crystal & space group & functional & result \\
\hline
CuHf$_2$Nb & P4/mmm, No. 123 & r2SCAN & average partial charge on hafnium by Bader partitioning 0.89 e; average partial charge on niobium by Bader partitioning -0.59 e; average partial charge on copper by Bader partitioning -1.20 e \\
Ge$_3$La & Cmcm, No. 63 & r2SCAN & Re ε$_r$ at 633 nm wavelength -3.8; imaginary permittivity ε″ at 633 nm 14 \\